Computed values

Compound; Space group; System; Method; Remark; Result
pristine Mo(110); -; "surface Mo atom (bonded to 10 Mo, and to Xe of the adsorbate; level with the adsorbate-free surface's top heavy atom) beside reacted XeF2 (split into Xe (on Mo) and 2 × F (on Mo)), coverage 0.89 per nm²"; r2SCAN+rVV10; other products may be lower; "min. Mo-Mo bond distance 2.65 Å; max. Mo-Mo bond distance 3.16 Å; Mo–Xe bond length to the adsorbate 3.21 Å"
reaction HfCl2(NH2)(g) + e⁻ → HfCl(NH2)⁺(g) + Cl(g) + 2e⁻; -; -; CCSD(T)//ωB97X-D3(BJ); not checked against measurements; thermochemical threshold at 0 K 12.14 eV
intermediate in the gas-phase formation of ZrClF3 and Al(CH3)2F from ZrF4 and Al(CH3)2Cl via ligand exchange; -; singlet, with both the old and the new bonds; ωB97M-V//ωB97X-D3(BJ); not checked against measurements; relative enthalpy at 298 K (vs. separated reactants) -123.9 kJ/mol
gas-phase dissociative attachment (e + PCl2(NCO) → NCO⁻ + PCl2); -; -; ωB97M-V//ωB97X-D3(BJ); not checked against measurements; thermochemical threshold at 0 K 0.11 eV
the gas-phase dissociation SiCl3(dmae) → SiCl2(dmae) + Cl; -; dmae: 2-dimethylaminoethoxo; B2GP-PLYP-D3(BJ)//ωB97X-D3(BJ); not checked against measurements; dissociation energy at 0 K 4.47 eV
Ir; Fm-3m; isolated 1.33 nm thick (111) slab, 6 atomic layers, 300 K, current along [1-21]; r²SCAN; not checked against measurements; "ballistic Landauer conductance per unit width at μ − EF = -0.2 eV 31.2 G₀/nm; ballistic Landauer conductance per unit width at μ − EF = -0.1 eV 30.7 G₀/nm; ballistic Landauer conductance per unit width at μ − EF = +0.1 eV 30.0 G₀/nm; ballistic Landauer conductance per unit width at μ − EF = +0.2 eV 28.5 G₀/nm"
diffusion of the interstitial C along the (112)[1-10] symmetric tilt grain boundary in C11b WSi2; -; -; r²SCAN; not checked against measurements; "migration activation energy Ea,m parallel to [1-10] 1.51 eV; migration activation energy Ea,m parallel to [11-1] 1.41 eV; lowest activation energy for migration along the boundary minus that in the bulk 0.53 eV; migration barrier in the easiest direction minus the bulk's, plus the segregation energy -1.76 eV"
hydroxylated monoclinic ZrO2(-111), with 4.5 bridging OH per nm²; -; "reaction O-H* + MoO2Cl2 → O-MoO2Cl* + HCl at a full inhibitor layer of butanethiol (bound by BuSH + OH* → C4H9S* + H2O; 3.0 per nm²), 1.33 nm² cell, gas at 10 Pa"; transition-state theory on r2SCAN+rVV10; "not checked against measurements; from a constrained structure, not a true saddle; the products lie above the transition state; with estimated vibrations"; log10(ν / s⁻¹) of the reaction out of the adsorbed state at 400 °C 13.2
the gas-phase dissociative electron attachment e⁻ + SiI3 → SiI2⁻ + I; -; -; ωB97M-V//ωB97X-D3(BJ); not checked against measurements; thermochemical threshold at 0 K -0.33 eV
the product complex of the gas-phase ligand exchange SiBr4 + AlCl3 → SiBr3Cl + AlBrCl2; -; singlet; PBE0-D3(BJ)//ωB97X-D3(BJ); not checked against measurements; relative enthalpy at 298 K (vs. separated reactants) -39.7 kJ/mol
TiO2 in non-crystalline form; -; one H2 molecule, at one cell's bottleneck, in a ring of 5 Ti and 5 O atoms, centred 1.64 Å from the nearest atom of the undisturbed glass, closest contact H to O 1.85 Å; r2SCAN+rVV10; "a learned potential made the glass; for the intact gas, which may also react with the glass; a lower path may be missing"; "distance covered in the barrier-crossing hop 2.4 Å; maximum net displacement of a glass atom in the jump over the barrier 0.6 Å; migration energy Em for that individual jump from its shallower side, computed with coarser settings 0.06 eV; ΔE‡ for that one hop from the deeper to the shallower site (coarser settings) 0.87 eV"
the reactant complex of the gas-phase ligand exchange RhCl(PF3)2 + Si2H6 → RhH(PF3)2 + SiH3SiH2Cl; -; singlet; ωB97X-D3(BJ); -; "d(Si–Cl) for the bond formed by the reaction 3.28 Å; Si-Cl Mayer bond order (bond formed by the reaction) 0.04"
the gas-phase reaction cyclo[C(CH2CH3)CH2CH2CH2CH] → cyclo[C(CH2CH3)CHCH2CHCH] + H2; -; -; transition-state theory on CCSD(T)//PBE0-D3(BJ) with Lindemann falloff; the same calculation in ωB97M-V missed its lab check on main-group rates; log10(k/s⁻¹) at 300 °C and 100 Pa N2 -9.9
cubic AlAs; -; Ni(i) center, neutral; r2SCAN + T-matrix and Boltzmann transport; this method missed its lab check; "kL (300 K, defect conc. 1e17 cm⁻³) 100 W/mK; lattice component of the thermal conductivity at 300 K with 1 × 10¹⁸ defects per cm³ 96.9 W/mK; 300 K lattice thermal conductivity at a defect density of 1E19 cm-3 76.9 W/mK; kph (300 K, defect conc. 1e20 cm⁻³) 36.9 W/mK; κL at 300 K with 1 × 10²¹ defects/cm³ 14.4 W/mK"
amorphous In-Ga-Zn oxide (In:Ga:Zn = 3:1:1); -; "O atom (bonded to 1 In, 1 Ga and 2 Zn; 2.92 Å from the defect) at an O vacancy holding one H (charge +1; as H on metal; the missing O was bonded to 2 In and 1 Zn; nearest metals In at 1.8 Å, Zn at 1.9 Å, In at 2.1 Å, In at 3.3 Å and Zn at 3.4 Å)"; HSE06 on r2SCAN geometries; "such values missed their lab check; a learned potential made the glass; includes a lasting rearrangement of the glass"; electric quadrupole coupling constant C_Q of the O-17 nucleus -3.57 MHz
bare Ru(0001) surface; -; "HfCl4 adsorbed on a full inhibitor layer of C6H6 (bound by C6H6 → C6H6*; 2.5 per nm²), less one molecule per cell,, 1.57 nm² cell"; r2SCAN+rVV10; the inhibitors move aside, over an unknown barrier; "minimum Cl(molecule)–Ru(surface) distance 2.51 Å; minimum Hf(molecule)–Ru(surface) distance 2.55 Å; z-position of the precursor Hf relative to the top heavy atom of the undisturbed layer 0.2 Å; Bader charge of the adsorbate -0.50 e"
Si3Ge (space group P-4m2) in which Al replaces 0.694% of the Si atoms (2.5×10²⁰ cm⁻³); -; ordered alloy, periodic array of neutral dopants, site beside 2 Si and 2 Ge, at the undoped r2SCAN lattice, site symmetry mm2, no spin-orbit coupling; LAK on r2SCAN geometries; "not checked against measurements; another form is close in energy, and other methods may prefer it"; root-mean-square matrix element for hole scattering by dopants, multiplied by the cell volume, at wavevector transfer 0.40 Å⁻¹ and 0.08 eV from the band edge 220 eV Å³
the gas-phase dissociation NbOBr3⁺ → NbBr3 + O⁺; -; -; ωB97M-V//ωB97X-D3(BJ); not checked against measurements; dissociation energy D_0 10.37 eV
a regular O atom near the interface of amorphous HfO2 on amorphous In2O3; -; 5.5 Å into the amorphous HfO2 from interface 2, total charge +1, reaction: O-H → H on another O, sought towards the channel's middle; HISS; "one path at one site in one model; not checked against measurements"; backward barrier 0.15 eV
methylated amorphous SiO2 with 2.8 × 10¹⁴ Si-CH3/cm² and 1.4 × 10¹⁴ OH/cm² (SiOCH model); -; reaction O-H* + HfCl4 → O-HfCl3* + HCl, 1.45 nm² cell, gas at 10 Pa; transition-state theory on ωB97M-V//r2SCAN+rVV10; "not checked against measurements; one patch of a glass that a learned potential made; the slab may have a lower form"; "Arrhenius activation energy for product desorption into the gas phase at 250 °C 0.26 eV; log10 of the rate coefficient for desorption of the gaseous product in s⁻¹ at 250 °C 11.4"
a-GaZnO (Ga:Zn = 1:1); -; "O atom (bonded to 2 Ga and 1 Zn; 2.97 Å from the defect) at an O vacancy (charge 0; the missing O was bonded to 2 Ga and 1 Zn; nearest metals Zn at 1.6 Å, Ga at 1.6 Å, Ga at 2.7 Å, Zn at 3.7 Å and Ga at 3.7 Å)"; r²SCAN; "not checked against measurements; a learned potential made the glass; with the core hole its sign may differ"; "initial-state ΔBE(O 1s) vs. the O mean in the defect-free film -0.02 eV; initial-state O 1s core-level shift (CLS) from the same atom's binding energy in the pristine structure -0.24 eV"
non-crystalline In–Ga–Zn oxide with [In]:[Ga]:[Zn] = 4:2:3; -; "O atom (neighbours Zn at 1.88 Å (which has 4 O), Zn at 1.90 Å (4 O), Zn at 1.95 Å (4 O); 2.34 Å from the defect) at interstitial H (charge -1; as H on metal; nearest metals Ga at 1.6 Å, Zn at 2.0 Å, In at 2.7 Å, Zn at 3.0 Å and Zn at 3.3 Å)"; HSE06 ΔSCF on r2SCAN geometries; "not checked against measurements; a learned potential made the glass; usually not the lowest form at this charge; without the cell's charged background, about 0.2 eV higher per unit of positive charge"; ΔEB(O 1s) with respect to the pristine-film O average -0.21 eV
GaInO4Zn; P2/m; Li(Zn)-N(O), Ga and Zn ordered in rows, charge +1, spin 1/2, on the O site with 2 Ga and 2 Zn at a mean 2.03 Å, about C1 symmetry, nucleus: O with 1 N at 1.35 Å and 1 In at 2.16 Å, 1.35 Å from the atom with the most spin; DD-PBE0 on HSE06 geometries; this charge is never the stable one; "¹⁷O hyperfine coupling (Axx + Ayy + Azz)/3 -35.1 MHz; oxygen-17 anisotropic hyperfine constant b, defined by A∥ = a + 2b -63.3 MHz; ¹⁷O nuclear quadrupole coupling e²Qq/h -11.1 MHz; ∫(ρ↑ − ρ↓) dV over the atom's Voronoi cell 0.361 electrons"
OH-terminated amorphous HfO2 (6.7 OH nm⁻²); -; "reaction [C5HF6O2]* + Hf(NMe2)4 → NMe2* + [C5HF6O2]Hf(NMe2)3* (Hf(NMe2)4 = tetrakis(dimethylamido)hafnium) at a full inhibitor layer of hexafluoroacetylacetone (enol) (bound by Hhfac + OH* → C5HO2F6* + H2O; 2.5 per nm²), 1.19 nm² cell"; rev-vdW-DF2//r2SCAN+rVV10; "not checked against measurements; from a constrained structure, not a true saddle; one patch of a glass that a learned potential made"; "ETS − E(separated reactants) 3.13 eV; transition-state energy relative to the adsorbed state 3.68 eV"